First-principles data

CsRuH2F8 (C2/m)
functional: r2SCAN shifted to the HSE06 gap
direct optical absorption onset E_onset at 1 μm⁻¹: 3.90 eV
theoretical blueshift of the absorption onset from the bandgap: 0.13 eV
direct optical absorption onset E_onset at 10 μm⁻¹: 5.57 eV
absorption coefficient at 589 nm from direct transitions: 0.00 per μm
theoretical maximum power conversion efficiency of a 0.5 μm thick solar cell from direct absorption: 0.1 %

Na4TlF5 (C2/m)
functional: r2SCAN shifted to the HSE06 gap
direct optical absorption onset E_onset at 1 μm⁻¹: 3.98 eV
theoretical blueshift of the absorption onset from the bandgap: 0.00 eV
direct optical absorption onset E_onset at 10 μm⁻¹: 3.98 eV
absorption coefficient at 589 nm from direct transitions: 0.00 per μm
theoretical maximum power conversion efficiency of a 0.5 μm thick solar cell from direct absorption: 0.0 %